gallium zinc oxide (amorphous, 5 Ga per 1 Zn), O atom (bonded to 3 Ga; 3.08 Å from the defect) at interstitial H (charge +1; as a hydroxyl; nearest metals Ga at 2.5 Å, Ga at 2.5 Å, Ga at 2.8 Å, Zn at 3.1 Å and Zn at 3.3 Å) by LAK on r2SCAN geometries (remark: such values missed their lab check; a learned potential made the glass) → C_Q (e²qQ/h) of ¹⁷O 4.87 MHz
amorphous In-Ga-Zn oxide (In:Ga:Zn = 2:1:2), O atom (bonded to 1 In, 1 Ga and 2 Zn; to 1 Ga and 2 Zn without the defect; 2.94 Å from the defect) at two interstitial H from a split H2 (charge 0; as one H on metal and a hydroxyl; the metals nearest to either H are Zn at 1.6 Å, In at 2.7 Å, In at 2.8 Å, Zn at 2.8 Å and In at 3.1 Å) by LAK on r2SCAN geometries (remark: such values missed their lab check; a learned potential made the glass) → C_Q (e²qQ/h) of ¹⁷O -2.19 MHz
indium gallium oxide (amorphous, 2 In per 1 Ga), O atom (bonded to 4 In; 3.62 Å from the defect) at interstitial H (charge +1; as a hydroxyl; nearest metals Ga at 2.4 Å, In at 2.6 Å, Ga at 2.9 Å, In at 2.9 Å and In at 3.1 Å) by HSE06 on r2SCAN geometries (remark: such values missed their lab check; a learned potential made the glass) → C_Q (e²qQ/h) of ¹⁷O -2.61 MHz
amorphous In-Ga-Zn-O (In:Ga:Zn = 1:4:1), O atom (neighbours Ga at 1.86 Å (which has 4 O), Ga at 1.86 Å (4 O), Ga at 2.08 Å (5 O), Zn at 2.38 Å (4 O); 3.11 Å from the defect) at an O vacancy holding one H (charge -1; as H on metal; the missing O was bonded to 1 In, 1 Ga and 1 Zn; nearest metals Zn at 2.2 Å, Ga at 2.2 Å, In at 2.5 Å, Ga at 2.8 Å and Zn at 3.1 Å) by HSE06 on r2SCAN geometries (remark: such values missed their lab check; a learned potential made the glass; it may ionize in a larger cell; metals trap two of the electrons, and in HSE06 such forms are almost never as stable as charge +1) → C_Q (e²qQ/h) of ¹⁷O -3.01 MHz, quadrupole asymmetry parameter η 0.69
amorphous In-Ga oxide (In:Ga = 1:2), O atom (bonded to 1 In and 2 Ga; 2.44 Å from the defect) at interstitial H (charge -1; as a hydroxyl; nearest metals Ga at 2.3 Å, Ga at 2.5 Å, In at 2.5 Å, Ga at 2.9 Å and In at 3.0 Å) by HSE06 on r2SCAN geometries (remark: such values missed their lab check; a learned potential made the glass; metals trap two of the electrons, and in HSE06 such forms are almost never as stable as charge +1; includes a lasting rearrangement of the glass; the sign means little, as η is near 1) → C_Q (e²qQ/h) of ¹⁷O 3.16 MHz
amorphous In-Zn oxide (In:Zn = 2:1), O atom (bonded to 2 In and 2 Zn; 3.63 Å from the defect) at interstitial H (charge -1; as a hydroxyl; nearest metals In at 2.4 Å, In at 2.5 Å, In at 2.6 Å, Zn at 2.6 Å and In at 2.9 Å) by LAK on r2SCAN geometries (remark: such values missed their lab check; a learned potential made the glass; the structure isn't a minimum in HSE06; it may ionize in a larger cell; metals trap two of the electrons, and in HSE06 such forms are almost never as stable as charge +1; includes a lasting rearrangement of the glass) → C_Q (e²qQ/h) of ¹⁷O -2.05 MHz
glassy Ga2O3, O atom (bonded to 3 Ga; 3.10 Å from the defect) at an O vacancy (charge +2; the missing O was bonded to 3 Ga; nearest metals Ga at 1.9 Å, Ga at 1.9 Å, Ga at 2.0 Å, Ga at 3.1 Å and Ga at 3.2 Å) by r²SCAN (remark: such values missed their lab check; a learned potential made the glass) → C_Q (e²qQ/h) of ¹⁷O 6.52 MHz, quadrupole asymmetry parameter η 0.28
amorphous In-Ga-Zn oxide (In:Ga:Zn = 3:1:2), O atom (bonded to 4 In; 2.52 Å from the defect) at an O vacancy holding one H (charge -1; as H on metal; the missing O was bonded to 3 In and 1 Ga; nearest metals In at 2.0 Å, Ga at 2.1 Å, In at 2.2 Å, In at 2.2 Å and Zn at 3.3 Å) by r²SCAN (remark: such values missed their lab check; a learned potential made the glass; it may ionize in a larger cell; metals trap two of the electrons, and in HSE06 such forms are almost never as stable as charge +1) → C_Q (e²qQ/h) of ¹⁷O 4.57 MHz, quadrupole asymmetry parameter η 0.29
amorphous In-Ga-Zn oxide (In:Ga:Zn = 5:1:3), O atom (bonded to 2 In and 2 Zn; 2.87 Å from the defect) at an O vacancy (charge +2; the missing O was bonded to 2 In and 2 Zn; nearest metals In at 2.1 Å, Zn at 2.2 Å, In at 2.6 Å, Zn at 2.8 Å and In at 3.4 Å) by r²SCAN (remark: such values missed their lab check; a learned potential made the glass; the sign means little, as η is near 1) → C_Q (e²qQ/h) of ¹⁷O 2.38 MHz, quadrupole asymmetry parameter η 0.91
amorphous In-Ga-Zn-O (In:Ga:Zn = 1:3:2), O atom (bonded to 2 Ga and 1 Zn; 3.23 Å from the defect) at an O vacancy with one H 3.6 Å away (charge -1; as H on metal; the missing O was bonded to 1 Ga and 3 Zn; the metals nearest to the vacant site are Zn at 1.2 Å, Ga at 1.6 Å, Zn at 2.4 Å, Ga at 3.0 Å and Ga at 3.5 Å) by r²SCAN (remark: such values missed their lab check; a learned potential made the glass; metals trap two of the electrons, and in HSE06 such forms are almost never as stable as charge +1; the sign means little, as η is near 1) → C_Q (e²qQ/h) of ¹⁷O -5.44 MHz, quadrupole asymmetry parameter η 0.95
gallium zinc oxide (amorphous, 2 Ga per 1 Zn), O atom (bonded to 3 Ga; 3.55 Å from the defect) at interstitial H (charge +1; as a hydroxyl; nearest metals Ga at 2.3 Å, Zn at 2.4 Å, Ga at 2.5 Å, Ga at 2.5 Å and Zn at 2.6 Å) by LAK on r2SCAN geometries (remark: such values missed their lab check; a learned potential made the glass) → C_Q (e²qQ/h) of ¹⁷O 5.82 MHz
amorphous phase of InGaZnO4 (3 K/ps quench), O atom (bonded to 3 Ga; 2.94 Å from the defect) at an O vacancy (charge +2; the missing O was bonded to 3 Ga; nearest metals Ga at 1.6 Å, Ga at 2.1 Å, Ga at 2.7 Å, Ga at 2.7 Å and In at 3.2 Å) by LAK on r2SCAN geometries (remark: such values missed their lab check; a learned potential made the glass; includes a lasting rearrangement of the glass) → C_Q (e²qQ/h) of ¹⁷O 4.79 MHz